DFT results

Na<sub>3</sub>InF<sub>6</sub> [Fm-3m] was studied in PBEsol, where its electron effective mass equals 0.57 electron masses.
Ag<sub>2</sub>NiMn<sub>3</sub>O<sub>8</sub> [P6<sub>3</sub>mc] was studied in PBE+U, where its largest spin moment on one atom equals 3.380 μB.
Within PBE, K3TaNb2O9 [Cmmm] (+1.6% biaxial strain in the (001) plane) is found to have a calculated band gap of 1.54 eV.
CrAu4 [I4/m] (spins alternating (001) planes) was studied in PBE, where its magnetic moment equals 0.00 μB per atom.
ordered Ge<sub>0.5</sub>Si<sub>0.5</sub>O<sub>2</sub> [I4<sub>1</sub>md] (uniaxially strained by +1.5% along [001]) was studied in PBEsol, where its lattice constant a equals 6.066 Å, its lattice constant c equals 5.660 Å, its density equals 5.253 g/cm³, its mean distance to the nearest neighbour equals 1.801 Å, its shortest distance from O to its first shell of neighbours equals 1.779 Å and its longest distance from O to its first shell of neighbours equals 1.896 Å.
FeSi [P6<sub>3</sub>/mmc] (starting from the wurtzite structure) was studied in LDA (remark: doubtful: it includes the strain energy of another functional's geometry), where its energy relative to the P213 structure equals 865.2 meV/atom.
A nanosheet of NbSe<sub>2</sub> (+1.5% in-plane uniaxial strain perpendicular to the shortest lattice vector, other dimensions fixed) was studied in PW91, where its density of states within about 0.2 eV of the Fermi level equals 0.930 states/eV per atom.
Within RPBE, ordered Ta<sub>0.5</sub>Nb<sub>0.5</sub>C [P-6m2] is found to have a volume of 11.8 Å³ per atom.
Within PBEsol, Cu<sub>2</sub>InGaO<sub>4</sub> [P-3m1] is found to have a formation energy of -1.25 eV per atom.
Within LDA, SnGeSeTe [R3m] is found to have a volume of 26.0 Å³ per atom.
Rb2Te [P63/mmc] (at 1.5 GPa) was studied in LDA, where its change in volume equals -6.921 %.
Within PBE+U, BaEu2Ir4Si16 [I4/mmm] is found to have a magnetic moment of 0.59 μB per atom.